First-principles data

With r2SCAN, we obtain for the (001) surface plane of Hf2 N2 S1 in Immm (outermost layer half a plane of S, subsurface Hf, from the bulk band edges) an electron affinity of 4.05 eV.

With HSE06, we obtain for the (010) surface plane of B1 F5 Mg1 in C2/c (outermost layer 2 F, subsurface B, from the bulk band edges) an electron affinity of 1.68 eV.

Calculations on the (20-1) surface plane of Fe1 Se4 V2 in Cm (outermost layer Se, subsurface Se and Fe, from the bulk band edges) with HSE06 yield an electron affinity of 5.38 eV.

Calculations on the (110) surface plane of Gd11 O24 Y5 in C2 (outermost layer GdO2, subsurface O, 2 Y, O, GdO2 and GdO3, from the bulk band edges) with HSE06 yield an electron affinity of 0.55 eV.

With r2SCAN, we obtain for the (110) surface of FePdTeO6 in P42nm (ending in half a plane of O over 3 O, from the bulk band edges) an electron affinity of 7.05 eV.

With HSE06, we obtain for the (001) surface plane of O8 P2 Sr1 Zr1 in P-1 (outermost layer 2 O, subsurface P, from the bulk band edges) an electron affinity of 3.11 eV.

With r2SCAN, we obtain for the (001) surface plane of Ga1 Se8 Ti2 V2 in Imm2 (outermost layer 2 Se, subsurface 2 Se and 2 V, from the bulk band edges) an electron affinity of 5.29 eV.

With r²SCAN+rVV10, we obtain for the (111) surface plane of galena (PbS) in Fm-3m (outermost layer half a plane of Pb, subsurface S, from the bulk band edges) an electron affinity of 3.28 eV. When PbS (Fm-3m) is measured, the electron affinity is 4.6 eV (300 K).

Calculations on the (11-20) surface of La3BeVS7 in P63 (ending in La over LaS2, from the bulk band edges) with HSE06 yield an electron affinity of 3.24 eV.

Calculations on the (10-14) surface plane of K4 N6 O12 Ru1 in R-3 (outermost layer O, subsurface O, K (out of KN), N (out of KN), O and K, from the bulk band edges) with r2SCAN yield an electron affinity of 3.06 eV.

Calculations on the (10-10) surface plane of As2 Ca1 O6 in P-31m (outermost layer 2 O, subsurface As, from the bulk band edges) with HSE06 yield an electron affinity of 4.37 eV.

With r2SCAN, we obtain for the (21-30) surface of 10H-ZnS in P63mc (ending in Zn3S3 over Zn4S4, from the bulk band edges) an electron affinity of 3.70 eV. Experiment gives ZnS (zincblende, F-43m) an electron affinity of 3.9 eV.

Calculations on the (102) surface of ScSbTe3 in Pnma (ending in Te over Sc, from the bulk band edges) with HSE06 yield an electron affinity of 4.06 eV.

Calculations on the (001) surface plane of Cu10 Hg3 S20 Sn5 Zn2 in C2 (outermost layer Hg, subsurface S, Cu, S, Sn and S, from the bulk band edges) with HSE06 yield an electron affinity of 4.99 eV.

Calculations on the (101) surface plane of chalcopyrite AgAlS2 in I-42d (outermost layer Ag, subsurface S, from the bulk band edges) with r2SCAN yield an electron affinity of 3.59 eV.

Calculations on the (210) surface of Cd3BeSe4 in P-43m (ending in half a plane of Cd over Se, from the bulk band edges) with HSE06 yield an electron affinity of 4.21 eV.

Calculations on the (101) surface plane of Cd1 Mg2 S4 Zn1 in I-42m (outermost layer half a plane of S, subsurface Cd, from the bulk band edges) with HSE06 yield an electron affinity of 3.02 eV.

Calculations on the (130) surface of BaLaAuTe3 in Cmcm (ending in Au over BaTe, from the bulk band edges) with HSE06 yield an electron affinity of 2.93 eV.

Calculations on the (20-1) surface of VF4 in P21/c (ending in F over F, F, V and F, from the bulk band edges) with r²SCAN+U+rVV10 yield an electron affinity of 6.83 eV.

With r²SCAN+rVV10, we obtain for the (210) surface plane of ordered GaSb0.25As0.75 in P-43m (outermost layer half a plane of SbAs, subsurface Ga, from the bulk band edges) an electron affinity of 4.51 eV.

Calculations on the (210) surface plane of cubic inverse perovskite Ca3GeO (outermost layer half a plane of CaGe, subsurface Ca2O, from the bulk band edges) with HSE06 yield an electron affinity of 2.29 eV.

Calculations on the (010) surface plane of Ca5 Ga2 Sb6 in Pbam (outermost layer Sb, subsurface Ga, from the bulk band edges) with HSE06 yield an electron affinity of 3.31 eV.

With r2SCAN, we obtain for the (11-1) surface plane of Ba2 O6 Sr1 W1 in C2/m (outermost layer O, subsurface SrWO2, from the bulk band edges) an electron affinity of 2.18 eV.

With r2SCAN, we obtain for the (110) surface plane of N2 Si1 Sr1 in P21/c (outermost layer N, subsurface Si, N and Sr, from the bulk band edges) an electron affinity of 0.96 eV.

Calculations on the (110) surface of rock-salt NaCl in Fm-3m (ending in half a plane of NaCl over NaCl, from the bulk band edges) with HSE06 yield an electron affinity of 1.04 eV. When NaCl (Fm-3m) is measured, the electron affinity is 0.5 eV (single crystal, from Ag vacuum threshold minus Ag contact barrier, internal photoemission threshold).

Calculations on the (021) surface plane of Pt1 Se1 Sn1 in Pca21 (outermost layer half a plane of Se, subsurface Pt, from the bulk band edges) with HSE06 yield an electron affinity of 4.89 eV.

Calculations on the (001) surface plane of Ba1 S4 Tb2 in Pnma (outermost layer S, subsurface BaS, from the bulk band edges) with HSE06 (remark: 4f levels left out) yield an electron affinity of 3.63 eV.

With r2SCAN, we obtain for the (100) surface plane of γ-LiIO3 (outermost layer Li, subsurface O, from the bulk band edges) an electron affinity of 2.50 eV.

With HSE06, we obtain for the (100) surface plane of Ge2 O7 Sr2 Zn1 in P-421m (outermost layer O, subsurface Sr, from the bulk band edges) an electron affinity of 3.24 eV.

Calculations on the (010) surface plane of Ir3 Si5 in P21/c (outermost layer half a plane of Ir2Si2, subsurface Si, 2 Ir, Si, Si, 2 Si, 2 Ir, Si, Si, Ir, 2 Si, 2 Si, Ir, Si, Si, 2 Ir, 2 Si, Si, Si, 2 Ir, Si, Ir2Si2 and Si, from the bulk band edges) with r2SCAN yield an electron affinity of 3.73 eV.

Calculations on the (0001) surface of ScSb3Te6 in R-3m (ending in Te over 3 Te, from the bulk band edges) with HSE06 yield an electron affinity of 4.30 eV.

Calculations on the (001) surface of Bi2RuO6 in C2/m (ending in Bi over O, from the bulk band edges) with r2SCAN yield an electron affinity of 4.44 eV.